First-principles data

Crystal & Space group & Case & Functional & Remark & Result \\
\hline
Mo(NH$_3$)Br$_2$* → MoBr$_2$* + NH$_3$* on the Mo/N-terminated β-Mo$_2$N(001) surface & - & - & optB88-vdW//rev-vdW-DF2 & this method puts whole depositions too far uphill; the program warned about an electronic state & energy of reaction with all species adsorbed separately -0.02 eV \\
amorphous In-Ga-Zn oxide (In:Ga:Zn = 1:4:1) & - & Zn atom (bonded to 4 O; 2.50 Å from the defect) at an O vacancy holding one H (charge -1; as H on metal; the missing O was bonded to 1 In and 2 Ga; nearest metals Ga at 1.4 Å, In at 1.9 Å, Ga at 2.1 Å, In at 3.4 Å and Ga at 3.5 Å) & LAK on r²SCAN geometries & such values missed their lab check; a learned potential made the glass; metals trap two of the electrons, and in HSE06 such forms are almost never as stable as charge +1 & ⁶⁷Zn quadrupole coupling constant (C_Q) -27.0 MHz \\
α-quartz GeO$_2$ & P3$_1$21, #152 & zinc dopant on a germanium site (Zn$_\text{Ge}$), at the chemical-potential limit giving the lowest formation energy, Δμ(Zn) = -2.55 eV, Δμ(Ge) = -3.08 eV (elemental references) & r²SCAN with HSE06 band edges & not checked against measurements & E$_{form}$ at the VBM (q = -2) 10.44 eV \\
4H-SiC & P63mc & Os on Si's site, on the quasi-cubic site of Si, net spin 1 μB at charge +1 and 0 μB at charge 0, in a metastable form at charge 0 & DD-r²SCAN + one-dimensional multiphonon theory with HSE06 coupling & from an extrapolated curve; other routes probably dominate; such values missed their lab check badly, and real capture can be far faster & direct nonradiative multiphonon hole capture cross section at T = 300 K, initial charge state 0 2.7e-21 cm² \\
gaseous 1,2,4,5-C6H2F4 & - & name: 1,2,4,5-tetrafluorobenzene & ωB97M-V//ωB97X-D3(BJ) & - & ionization energy without geometry relaxation 9.49 eV; adiabatic ionization energy 9.13 eV \\
gaseous Ru(acac)⁺ & - & triplet, cation of: (acetylacetonato)ruthenium & PBE0-D3(BJ)//ωB97X-D3(BJ) & - & quintet–triplet electronic energy gap (E$_Q$ − E$_T$) 0.37 eV \\
wurtzite Ga$_{0.75}$Sc$_{0.25}$N doped with 2.08% Y on the cation sites & - & zero stress, one Ga$_{35}$Sc$_{12}$YN$_{48}$ SQS supercell, best unconstrained minimum-energy path found for switching 48 f.u. & r²SCAN+rVV10 & - & saddle-point volume per cation site 24.64 Å^3; c/a at the transition state 1.579; theoretical E$_{gap}$ (at the transition state) 2.44 eV \\
hydroxylated monoclinic HfO2(-111), with 2.3 terminal OH and 2.3 bridging OH per nm² & - & band of the O-H stretch of hydrogen-bonded OH bonded to two Hf (the lower in wavenumber of 2 such; one mode per cell) at the reacting site after the step O-H* + WF6 → O-WF5* + HF, 1.3 nm² cell & PBEsol & the product may have lower forms & ⟨d⟩ of the stretching bonds 1.018 Å \\
Ge & Fd$\bar{3}$m, #227 & vanadium replacing germanium at the intrinsic stacking fault on the (111) plane, +1 charge state, referenced to the corresponding site in the bulk & HSE06 on r²SCAN geometries (VASP) & not checked against measurements; the charge may not stay on the guest & site energy at 0.4 Å from the fault center (hexagonal stacking) -0.048 eV; site energy at 2.9 Å from the fault center (hexagonal stacking) -0.025 eV; site energy ΔE in a cubic (ABC) stacking environment, 3.7 Å from the central plane of the planar defect -0.039 eV \\
the reaction Al(CH2CHCH2)Cl* → AlCl* + CH2CHCH2* on Al/Ir-terminated IrAl(110) & - & - & optB88-vdW//rev-vdW-DF2 & the same calculation in rev-vdW-DF2 missed its lab check & forward activation barrier from the adsorbed reactant 0.36 eV \\
CHOH/Mo(321) adsorption system & - & - & optB88-vdW//rev-vdW-DF2 & the same calculation in rev-vdW-DF2 missed its lab check & ΔE$_{form}$ with CH$_4$, H$_2$O and H$_2$ gases as the energy reference 0.93 eV \\
an isolated pair of neutral F and Cr atoms & - & lowest electronic state found, classical scattering by the repulsive part of the potential, by centre-of-mass energy & scalar-relativistic Hartree-Fock & not checked against measurements & transport cross-section σ$_{tr}$ at E = 100 eV 2.25 Å²; transport cross-section σ$_{tr}$ at E = 300 eV 1.25 Å²; transport cross-section σ$_{tr}$ at E = 1000 eV 0.620 Å²; transport cross-section σ$_{tr}$ at E = 3000 eV 0.266 Å² \\
V_N defect in the interface region of Al$_2$O$_3$ on Al$_{0.25}$Ga$_{0.75}$N(0001) & - & 1.5 Å into the Al0.25Ga0.75N from interface 1, the Ga face, (0001), of Al0.25Ga0.75N against Al2O3, total charge +1, reaction: the N vacancy + H2 → 2 H on its cations & r²SCAN + transition-state theory with a kT/h prefactor & one path at one site in one model; the H2 is bound to the site; not checked against measurements & common logarithm of the zero-point-corrected back-reaction rate in s⁻¹ at 125 °C -9.7; common logarithm of the zero-point-corrected back-reaction rate in s⁻¹ at 400 °C -0.2 \\
a-In-Ga-O (cation ratio In:Ga = 1:5) & - & O atom (bonded to 3 Ga; 3.13 Å from the defect) at an O vacancy (charge 0; the missing O was bonded to 1 In and 2 Ga; nearest metals In at 1.5 Å, Ga at 1.8 Å, Ga at 2.5 Å, Ga at 3.4 Å and Ga at 3.7 Å) & LAK on r²SCAN geometries & such values missed their lab check; a learned potential made the glass & nuclear quadrupole coupling constant C_Q of ¹⁷O 6.54 MHz \\
the gas-phase oxidative addition Mo(CO)5 + CH4 → MoH(CH3)(CO)5 & - & - & transition-state theory with Eckart tunneling on PBE0-D3(BJ)//ωB97X-D3(BJ) & the same calculation in ωB97M-V missed its lab check on rates; may be far slower at low pressure & common logarithm of the high-pressure limiting rate coefficient in cm³ molecule⁻¹ s⁻¹ at 100 °C -27.5; common logarithm of the high-pressure limiting rate coefficient in cm³ molecule⁻¹ s⁻¹ at 200 °C -24.3; common logarithm of the high-pressure limiting rate coefficient in cm³ molecule⁻¹ s⁻¹ at 300 °C -22.1; common logarithm of the high-pressure limiting rate coefficient in cm³ molecule⁻¹ s⁻¹ at 400 °C -20.5 \\
amorphous HfOF$_2$ & - & reaction Hf(hfac)* + F* + Hhfac(g) → Hf(hfac)2* + HF(g) at a top Hf atom (originally bonded to 6 F), lateral cell area of 1.39 nm² & ωB97M-V//r²SCAN+rVV10 & not checked against measurements; a state may be metastable; crowded by its periodic images; one site of one small amorphous model & reaction energy for uptake of the ligand -0.36 eV \\